We ran HSE06 hybrid DFT on As on Zn's site in MgZn3Se4 (P-43m) (an ordered alloy) and found that its r_min(As–Se), charge state q = +2 is 2.49 angstrom, its displacement of As from the lattice site in charge state +2 is 0.00 angstrom, its r_min(As–Se), charge state q = +1 is 2.56 angstrom, its displacement of As from the lattice site in charge state +1 is 0.01 angstrom, its r_min(As–Se), charge state q = 0 is 2.54 angstrom and its displacement of As from the lattice site in charge state 0 is 0.65 angstrom.